According to r2SCAN+rVV10, Cs$_{3}$Ce$_{2}$SnS$_{6}$ (C2/m, monoclinic) has a 5d-projected local density of states at the Fermi level per eV per cerium atom of 0.004, a 4f-projected local density of states at the Fermi level per eV per cerium atom of 5.37, a 5s-projected local density of states at the Fermi level per eV per tin atom of 0.00, a 5p-projected local density of states at the Fermi level per eV per tin atom of 0.004 and a 3p-projected local density of states at the Fermi level per eV per sulfur atom of 0.004.
According to DFT-r2SCAN, Nb$_{3}$WS$_{6}$ (P6$_{3}$22, hexagonal) has a 4d-projected local density of states at the Fermi level per eV per niobium atom of 0.17, a 5d-projected local density of states at the Fermi level per eV per tungsten atom of 0.96 and a 3p-projected local density of states at the Fermi level per eV per sulfur atom of 0.034.
At the DFT-r2SCAN level, Pd$_{6}$ZnAl (P4/mmm, tetragonal) shows a 4d-projected local density of states at the Fermi level per eV per palladium atom of 0.94, a 3d-projected local density of states at the Fermi level per eV per zinc atom of 0.016 and a 3p-projected local density of states at the Fermi level per eV per aluminum atom of 0.13.
According to DFT-r2SCAN, La$_{2}$CoGe (P2$_{1}$/m, monoclinic) has a 5d-projected local density of states at the Fermi level per eV per lanthanum atom of 0.69, a 4f-projected local density of states at the Fermi level per eV per lanthanum atom of 0.070, a 3d-projected local density of states at the Fermi level per eV per cobalt atom of 0.48, a 4s-projected local density of states at the Fermi level per eV per germanium atom of 0.025 and a 4p-projected local density of states at the Fermi level per eV per germanium atom of 0.33.
At the DFT-r2SCAN level, Zr$_{2}$ZnIn (P4/mmm, tetragonal) shows a 4d-projected local density of states at the Fermi level per eV per zirconium atom of 1.42, a 3d-projected local density of states at the Fermi level per eV per zinc atom of 0.025, a 5s-projected local density of states at the Fermi level per eV per indium atom of 0.019 and a 5p-projected local density of states at the Fermi level per eV per indium atom of 0.31.
According to DFT-r2SCAN, Sr8Mg2Ag (C2/m) has a 4d-projected local density of states at the Fermi level per eV per strontium atom of 1.22 and a 4d-projected local density of states at the Fermi level per eV per silver atom of 0.029.
According to r2SCAN+rVV10, SrAu3Sb2 (P-1) has a 4d-projected local density of states at the Fermi level per eV per strontium atom of 0.16, a 5d-projected local density of states at the Fermi level per eV per gold atom of 0.042, a 5s-projected local density of states at the Fermi level per eV per antimony atom of 0.024 and a 5p-projected local density of states at the Fermi level per eV per antimony atom of 0.20.
At the DFT-r2SCAN level, GdNiGe$_{3}$ (Cmmm, orthorhombic) shows a 5d-projected local density of states at the Fermi level per eV per gadolinium atom of 0.36, a 4f-projected local density of states at the Fermi level per eV per gadolinium atom of 0.033, a 3d-projected local density of states at the Fermi level per eV per nickel atom of 0.27, a 4s-projected local density of states at the Fermi level per eV per germanium atom of 0.020 and a 4p-projected local density of states at the Fermi level per eV per germanium atom of 0.14.
At the DFT-r2SCAN level, Rh$_{2}$Al$_{9}$ (P2$_{1}$/c, monoclinic) shows a 4d-projected local density of states at the Fermi level per eV per rhodium atom of 0.14 and a 3p-projected local density of states at the Fermi level per eV per aluminum atom of 0.16.
At the DFT-r2SCAN level, Li2AgUSe4 (P2/m) shows a 4d-projected local density of states at the Fermi level per eV per silver atom of 0.33, a 6d-projected local density of states at the Fermi level per eV per uranium atom of 0.10, a 5f-projected local density of states at the Fermi level per eV per uranium atom of 1.30 and a 4p-projected local density of states at the Fermi level per eV per selenium atom of 0.39.
At the DFT-r2SCAN level, Rh$_{2}$Sn$_{5}$ (C2/c, monoclinic) shows a 4d-projected local density of states at the Fermi level per eV per rhodium atom of 0.36, a 5s-projected local density of states at the Fermi level per eV per tin atom of 0.072 and a 5p-projected local density of states at the Fermi level per eV per tin atom of 0.33.
According to DFT-r2SCAN, Mg$_{3}$Rh$_{5}$ (Cmmm, orthorhombic) has a 4d-projected local density of states at the Fermi level per eV per rhodium atom of 1.34.
At the DFT-r2SCAN level, LaRh$_{6}$Si$_{3}$Sb (P$\bar{6}$m2, hexagonal) shows a 5d-projected local density of states at the Fermi level per eV per lanthanum atom of 0.49, a 4f-projected local density of states at the Fermi level per eV per lanthanum atom of 0.059, a 4d-projected local density of states at the Fermi level per eV per rhodium atom of 0.45, a 3p-projected local density of states at the Fermi level per eV per silicon atom of 0.23, a 5s-projected local density of states at the Fermi level per eV per antimony atom of 0.066 and a 5p-projected local density of states at the Fermi level per eV per antimony atom of 0.18.
At the DFT-r2SCAN level, Y2MgAu2 (P4/mbm) shows a 4d-projected local density of states at the Fermi level per eV per yttrium atom of 1.43 and a 5d-projected local density of states at the Fermi level per eV per gold atom of 0.071.
According to DFT-r2SCAN, Rh$_{2}$TaIn (P4/mmm, tetragonal) has a 4d-projected local density of states at the Fermi level per eV per rhodium atom of 0.42, a 5d-projected local density of states at the Fermi level per eV per tantalum atom of 1.17, a 5s-projected local density of states at the Fermi level per eV per indium atom of 0.018 and a 5p-projected local density of states at the Fermi level per eV per indium atom of 0.10.
At the DFT-r2SCAN level, YRuAl$_{3}$ (Pm$\bar{3}$m, cubic) shows a 4d-projected local density of states at the Fermi level per eV per yttrium atom of 0.38, a 4d-projected local density of states at the Fermi level per eV per ruthenium atom of 0.65 and a 3p-projected local density of states at the Fermi level per eV per aluminum atom of 0.19.
According to r2SCAN+rVV10, SnBi (P4/nmm, tetragonal) has a 5s-projected local density of states at the Fermi level per eV per tin atom of 0.11, a 5p-projected local density of states at the Fermi level per eV per tin atom of 0.30, a 6s-projected local density of states at the Fermi level per eV per bismuth atom of 0.028 and a 6p-projected local density of states at the Fermi level per eV per bismuth atom of 0.28.
According to DFT-r2SCAN, ScVCu$_{4}$Zn$_{2}$ (P4/mmm, tetragonal) has a 3d-projected local density of states at the Fermi level per eV per scandium atom of 0.76, a 3d-projected local density of states at the Fermi level per eV per vanadium atom of 0.54, a 3d-projected local density of states at the Fermi level per eV per copper atom of 0.074 and a 3d-projected local density of states at the Fermi level per eV per zinc atom of 0.006.
According to DFT-r2SCAN, Sc2MgPd (P4/mmm) has a 3d-projected local density of states at the Fermi level per eV per scandium atom of 0.95 and a 4d-projected local density of states at the Fermi level per eV per palladium atom of 0.15.
According to DFT-r2SCAN, Sr$_{5}$Ag$_{3}$ (I4/mcm, tetragonal) has a 4d-projected local density of states at the Fermi level per eV per strontium atom of 0.62 and a 4d-projected local density of states at the Fermi level per eV per silver atom of 0.026.
At the DFT-r2SCAN level, BaAg3Au (I4mm) shows a 5d-projected local density of states at the Fermi level per eV per barium atom of 0.48, a 4d-projected local density of states at the Fermi level per eV per silver atom of 0.031 and a 5d-projected local density of states at the Fermi level per eV per gold atom of 0.049.
At the DFT-r2SCAN level, FeCo6Ga5 (Cmmm) shows a 3d-projected local density of states at the Fermi level per eV per iron atom of 0.21, a 3d-projected local density of states at the Fermi level per eV per cobalt atom of 0.41, a 4s-projected local density of states at the Fermi level per eV per gallium atom of 0.016 and a 4p-projected local density of states at the Fermi level per eV per gallium atom of 0.13.
According to DFT-r2SCAN, La$_{2}$CuAg (Amm2, orthorhombic) has a 5d-projected local density of states at the Fermi level per eV per lanthanum atom of 1.18, a 4f-projected local density of states at the Fermi level per eV per lanthanum atom of 0.12, a 3d-projected local density of states at the Fermi level per eV per copper atom of 0.067 and a 4d-projected local density of states at the Fermi level per eV per silver atom of 0.042.
At the DFT-r2SCAN level, Zr2Nb4Ga3C3 (C2/c) shows a 4d-projected local density of states at the Fermi level per eV per zirconium atom of 0.39, a 4d-projected local density of states at the Fermi level per eV per niobium atom of 0.52, a 4s-projected local density of states at the Fermi level per eV per gallium atom of 0.015, a 4p-projected local density of states at the Fermi level per eV per gallium atom of 0.16 and a 2p-projected local density of states at the Fermi level per eV per carbon atom of 0.064.